compound  symmetry  functional  result  experiment
hexagonal GeO$_2$  P6$_3$/mmc  PBE  density ρ 2.708 g/cm^3; mean nearest-neighbour (NN) spacing 1.733 Å; a-axis lattice constant 5.661 Å; length of lattice vector c 9.244 Å; average nearest-neighbor distance around Ge (CN = 4) 1.733 Å  GeO2 (rutile, P42/mnm): density 6.2777 g/cm³ (298 K, X-ray density)
tetragonal SbVO$_4$  P4/nbm  PBEsol  density ρ 5.638 g/cm^3; mean nearest-neighbour (NN) spacing 1.850 Å; a-axis lattice constant 5.400 Å; length of lattice vector c 4.782 Å; average nearest-neighbor distance around Sb (CN = 8) 2.356 Å  SbVO4 (P42/mnm): density 5980 kg/m³
cubic Ag$_3$AsO$_4$  P-43n  PBEsol  density ρ 6.786 g/cm^3; mean nearest-neighbour (NN) spacing 1.959 Å; a-axis lattice constant 6.094 Å; average nearest-neighbor distance around As (CN = 4) 1.731 Å  density 6.657 g/cm³, a = 6.132 Å (H2_1, 90 K, diffraction)
rhombohedral NbK$_6$SbSe$_8$  R3  r2SCAN  density ρ 3.445 g/cm^3; mean nearest-neighbour (NN) spacing 2.772 Å; a-axis lattice constant 11.68 Å; length of lattice vector c 13.23 Å; average nearest-neighbor distance around Sb (CN = 4) 2.504 Å; average nearest-neighbor distance around Nb (CN = 4) 2.411 Å  -
monoclinic Mg$_8$S$_6$SeTe  Cm  PBEsol  density ρ 2.554 g/cm^3; mean nearest-neighbour (NN) spacing 2.472 Å; a-axis lattice constant 27.50 Å; unit cell dimension b 4.100 Å; length of lattice vector c 7.082 Å; conventional unit cell angle β 104.9 degrees  -
InGaAlBSb4  Cm  PBE  density ρ 5.190 g/cm^3; mean nearest-neighbour (NN) spacing 2.527 Å; a-axis lattice constant 16.09 Å; unit cell dimension b 4.274 Å; length of lattice vector c 7.443 Å; conventional unit cell angle β 117.5 degrees  -
Zr3Ti3V2C4N4  P2/m  PBE  density ρ 6.055 g/cm^3; mean nearest-neighbour (NN) spacing 2.164 Å; a-axis lattice constant 5.401 Å; unit cell dimension b 3.122 Å; length of lattice vector c 10.30 Å; conventional unit cell angle β 100.2 degrees  -
Ba3SrO2I4  Cm  PBE  density ρ 4.710 g/cm^3; mean nearest-neighbour (NN) spacing 2.897 Å; a-axis lattice constant 15.58 Å; unit cell dimension b 6.816 Å; length of lattice vector c 7.788 Å; conventional unit cell angle β 117.6 degrees  -